DFT-r2SCAN gives monoclinic HgCd3Se2STe [No. 8] a longest center-to-vertex distance in the Se coordination polyhedron of 2.693 Å.
DFT-HSE06 predicts that ZnTlAlSe3Te [P1] (-1% biaxial strain in the (001) plane) has a longest center-to-vertex distance in the Se coordination polyhedron of 2.689 Å and a lattice strain perpendicular to the (001) planes of 0.967 %.
DFT-HSE06 predicts that wurtzite-stannite CdCu2SiSe4 (+2% uniaxial strain along [010]) has a longest center-to-vertex distance in the Se coordination polyhedron of 2.684 Å and an average strain perpendicular to the loading direction of -0.574 %.
DFT-HSE06 predicts that monoclinic ZnMg3SeTe3 [No. 8] (+1.5% biaxial strain in the (100) plane) has a longest center-to-vertex distance in the Se coordination polyhedron of 2.666 Å and a lattice strain perpendicular to the (100) planes of -1.075 %.
HSE06+D3 gives monoclinic Se2S [No. 5] (-0.5% biaxial strain in the (010) plane) a longest center-to-vertex distance in the Se coordination polyhedron of 2.345 Å.
r²SCAN+D3(BJ) gives alpha-Bi2SeO5 (+1.5% biaxial strain in the (001) plane) a longest center-to-vertex distance in the Se coordination polyhedron of 1.724 Å and a lattice strain perpendicular to the (001) planes of -0.807 %.
DFT-r2SCAN gives orthorhombic CuNaSe [No. 63] (at 2 GPa) a longest center-to-vertex distance in the Se coordination polyhedron of 2.265 Å and a change in cell volume of -6.649 %.
HSE06+D3 gives orthorhombic BSeCl [No. 38] (+2% uniaxial strain along [010]) a longest center-to-vertex distance in the Se coordination polyhedron of 1.961 Å and an average strain perpendicular to the loading direction of -0.062 %.
DFT-PBEsol gives Ba2PbSnSe3S [Pm] (+2% uniaxial strain along [001]) (remark: doubtful) a longest center-to-vertex distance in the Se coordination polyhedron of 3.277 Å.
DFT-HSE06 gives monoclinic Zn2CdMgSe2S2 [No. 5] (-0.75% biaxial strain in the (001) plane) a longest center-to-vertex distance in the Se coordination polyhedron of 2.621 Å and a lattice strain perpendicular to the (001) planes of 0.813 %.
r²SCAN+D3(BJ) predicts that monoclinic PtSnHf2Se8 [No. 10] (+1.2% uniaxial strain along [100]) has a longest center-to-vertex distance in the Se coordination polyhedron of 2.722 Å and an average strain perpendicular to the loading direction of -0.408 %.
DFT-r2SCAN predicts that Hg2ZnSeTe2 [Imm2] has a longest center-to-vertex distance in the Se coordination polyhedron of 2.704 Å.